compound & symmetry & case & theory & minimum Ru–Ru nearest-neighbor distance [angstrom] & minimum interatomic distance r$_{min}$ for Ru-Ta pairs [angstrom] & minimum Ta–Ta nearest-neighbor distance [angstrom] \\
\hline
Ta & Im$\bar{3}$m & random substitution of tantalum by ruthenium, 12.0 per 100 lattice sites & DFT (PBEsol) & 2.82 & 2.66 & 2.69 \\